First-principles data

| compound | system | theory | remark | ¹⁷O quadrupolar coupling constant C_Q [MHz] |
|---|---|---|---|---|
| a-InGaZnO<sub>4</sub> (low density, 4.75 g/cc) | O atom (bonded to 1 In, 1 Ga and 1 Zn; to 2 In, 1 Ga and 1 Zn without the defect; 2.37 Å from the defect) at interstitial H (charge -1; as a hydroxyl; nearest metals In at 2.5 Å, Zn at 2.5 Å, In at 2.8 Å, Ga at 2.9 Å and In at 3.0 Å) | LAK on r2SCAN geometries | such values missed their lab check; a learned potential made the glass; metals trap two of the electrons, and in HSE06 such forms are almost never as stable as charge +1 | 4.86 |